{"formula": "amorphous InGaZnO₄", "case": "Ga atom (bonded to 4 O; 2.41 Å from the defect) at interstitial H (charge +1; as a hydroxyl; nearest metals Ga at 2.3 Å, Ga at 2.4 Å, Zn at 2.6 Å, Zn at 2.6 Å and Ga at 2.9 Å)", "xc": "DFT (r2SCAN)", "remark": "such values missed their lab check; a learned potential made the glass", "C_Q(⁷¹Ga) [MHz]": 17.0, "asymmetry parameter η of the electric field gradient tensor": 0.36}
{"formula": "amorphous Ga₂O₃", "case": "Ga atom (bonded to 6 O; to 5 O without the defect; 3.87 Å from the defect) at an O vacancy holding one H (charge +1; as H on metal; the missing O was bonded to 3 Ga; nearest metals Ga at 1.7 Å, Ga at 2.0 Å, Ga at 2.0 Å, Ga at 2.9 Å and Ga at 3.1 Å)", "xc": "LAK on r2SCAN geometries", "remark": "such values missed their lab check; a learned potential made the glass", "C_Q(⁷¹Ga) [MHz]": 26.9}
{"formula": "amorphous mixed oxide of indium, gallium and zinc in the atomic proportions 1:2:1", "case": "Ga atom (bonded to 5 O; 3.89 Å from the defect) at an O vacancy (charge +2; the missing O was bonded to 2 In and 1 Ga; nearest metals In at 2.4 Å, Ga at 2.6 Å, Ga at 2.8 Å, In at 3.0 Å and Ga at 3.2 Å)", "xc": "LAK on r2SCAN geometries", "remark": "such values missed their lab check; a learned potential made the glass", "C_Q(⁷¹Ga) [MHz]": -13.0}
{"formula": "amorphous In-Ga oxide (In:Ga = 1:1)", "case": "Ga atom (bonded to 4 O; 3.93 Å from the defect) at an O vacancy (charge +2; the missing O was bonded to 2 In and 1 Ga; nearest metals In at 2.2 Å, In at 2.2 Å, Ga at 2.3 Å, Ga at 3.5 Å and Ga at 3.5 Å)", "xc": "HSE06 on r2SCAN geometries", "remark": "such values missed their lab check; a learned potential made the glass; the sign means little, as η is near 1", "C_Q(⁷¹Ga) [MHz]": 6.4}
{"formula": "amorphous In-Ga-Zn oxide (In:Ga:Zn = 1:3:2)", "case": "Ga atom (bonded to 4 O; 2.47 Å from the defect) at an O vacancy holding two H (charge +2; as one H on metal and a hydroxyl; the missing O was bonded to 2 In and 1 Ga; nearest metals Ga at 1.9 Å, In at 2.1 Å, In at 2.2 Å, Ga at 3.2 Å and Ga at 3.2 Å)", "xc": "HSE06 on r2SCAN geometries", "remark": "such values missed their lab check; a learned potential made the glass", "C_Q(⁷¹Ga) [MHz]": 18.0}
{"formula": "non-crystalline Ga-Zn oxide of metal composition Ga:Zn = 5:1", "case": "Ga atom (bonded to 5 O at 1.83 to 2.15 Å), defect-free, quenched sample 1", "xc": "LAK on r2SCAN geometries", "remark": "such values missed their lab check; a learned potential made the glass", "C_Q(⁷¹Ga) [MHz]": -19.6}
{"formula": "non-crystalline In-Ga oxide of metal composition In:Ga = 2:1", "case": "Ga atom (bonded to 5 O at 1.82 to 2.19 Å), defect-free, quenched sample 1", "xc": "r2SCAN with semicore states", "remark": "such values missed their lab check; a learned potential made the glass", "C_Q(⁷¹Ga) [MHz]": 25.9}
{"formula": "non-crystalline Ga-Zn oxide of metal composition Ga:Zn = 1:1", "case": "Ga atom (bonded to 4 O; 2.68 Å from the defect) at interstitial H (charge -1; as a hydroxyl; nearest metals Ga at 2.4 Å, Zn at 2.4 Å, Ga at 2.7 Å, Ga at 2.8 Å and Ga at 2.8 Å)", "xc": "LAK on r2SCAN geometries", "remark": "such values missed their lab check; a learned potential made the glass; metals trap two of the electrons, and in HSE06 such forms are almost never as stable as charge +1; includes a lasting rearrangement of the glass", "C_Q(⁷¹Ga) [MHz]": 7.4}
{"formula": "amorphous mixed oxide of indium, gallium and zinc in the atomic proportions 1:3:6", "case": "Ga atom (bonded to 4 O at 1.82 to 1.91 Å), defect-free, quenched sample 1", "xc": "LAK on r2SCAN geometries", "remark": "such values missed their lab check; a learned potential made the glass", "C_Q(⁷¹Ga) [MHz]": 11.8}
{"formula": "non-crystalline Ga-Zn oxide of metal composition Ga:Zn = 2:1", "case": "Ga atom (bonded to 4 O; 3.34 Å from the defect) at an O vacancy (charge 0; the missing O was bonded to 2 Ga and 1 Zn; nearest metals Ga at 1.5 Å, Ga at 1.7 Å, Zn at 2.2 Å, Ga at 3.2 Å and Ga at 3.3 Å)", "xc": "DFT (r2SCAN)", "remark": "such values missed their lab check; a learned potential made the glass", "C_Q(⁷¹Ga) [MHz]": -12.9, "asymmetry parameter η of the electric field gradient tensor": 0.57}
{"formula": "amorphous In-Ga-Zn oxide (In:Ga:Zn = 1:1:4)", "case": "Ga atom (neighbours O at 1.83, 1.85 and 1.87 Å; H at 1.61 Å; nearest metal Zn at 2.87 Å; 1.61 Å from the defect) at an O vacancy holding two H (charge 0; as two H on metals; the missing O was bonded to 2 Ga and 1 Zn; nearest metals Zn at 1.9 Å, Ga at 1.9 Å, Ga at 2.1 Å, Ga at 3.0 Å and Ga at 3.1 Å)", "xc": "LAK on r2SCAN geometries", "remark": "such values missed their lab check; a learned potential made the glass; includes a lasting rearrangement of the glass", "C_Q(⁷¹Ga) [MHz]": -13.5, "asymmetry parameter η of the electric field gradient tensor": 0.42}
{"formula": "amorphous mixed oxide of indium, gallium and zinc in the atomic proportions 2:2:1", "case": "Ga atom (bonded to 4 O at 1.80 to 1.88 Å), defect-free, quenched sample 7", "xc": "r2SCAN with semicore states", "remark": "such values missed their lab check; a learned potential made the glass", "C_Q(⁷¹Ga) [MHz]": -19.5}
{"formula": "amorphous mixed oxide of indium, gallium and zinc in the atomic proportions 2:3:1", "case": "Ga atom (bonded to 5 O; 3.80 Å from the defect) at interstitial H (charge -1; as H on metal; nearest metals Zn at 1.6 Å, Ga at 2.6 Å, Ga at 2.7 Å, Ga at 3.1 Å and Ga at 3.1 Å)", "xc": "DFT (r2SCAN)", "remark": "such values missed their lab check; a learned potential made the glass; usually not the lowest form at this charge", "C_Q(⁷¹Ga) [MHz]": -20.2, "asymmetry parameter η of the electric field gradient tensor": 0.57}
{"formula": "amorphous mixed oxide of indium, gallium and zinc in the atomic proportions 4:1:1", "case": "Ga atom (bonded to 5 O; 3.94 Å from the defect) at an O vacancy holding two H (charge +2; as one H on metal and a hydroxyl; the missing O was bonded to 2 In, 1 Ga and 1 Zn; nearest metals In at 1.6 Å, Ga at 2.4 Å, In at 2.5 Å, Zn at 2.8 Å and In at 3.7 Å)", "xc": "DFT (r2SCAN)", "remark": "such values missed their lab check; a learned potential made the glass", "C_Q(⁷¹Ga) [MHz]": 12.6, "asymmetry parameter η of the electric field gradient tensor": 0.88}
{"formula": "amorphous mixed oxide of indium, gallium and zinc in the atomic proportions 10:1:1", "case": "Ga atom (bonded to 5 O at 1.83 to 2.11 Å), defect-free, quenched sample 2", "xc": "DFT (r2SCAN)", "remark": "such values missed their lab check; a learned potential made the glass", "C_Q(⁷¹Ga) [MHz]": 16.4, "asymmetry parameter η of the electric field gradient tensor": 0.47}
{"formula": "non-crystalline Ga-Zn oxide of metal composition Ga:Zn = 1:5", "case": "Ga atom (bonded to 4 O at 1.78 to 1.97 Å), defect-free, quenched sample 1", "xc": "r2SCAN with semicore states", "remark": "such values missed their lab check; a learned potential made the glass", "C_Q(⁷¹Ga) [MHz]": 29.4}